We ran LDA on PbHgSe2 (P3m1) and found that its volume is 32.0 Å³/atom.
We ran PBE on NaMgAs (P4/nmm) (+0.75% uniaxial strain along [001]) (remark: without LO-TO splitting) and found that its highest-frequency Γ mode without LO–TO splitting is 304 cm-1.
We ran GW (G0W0 from PBE) on ordered Na0.5Li0.5C (Imm2) (+3% biaxial strain in the (010) plane) and found that its computed direct band gap is 5.696 eV.
We ran PBE on Mg2TiGeO6 (R3) and found that its me* is 1.36 mₑ.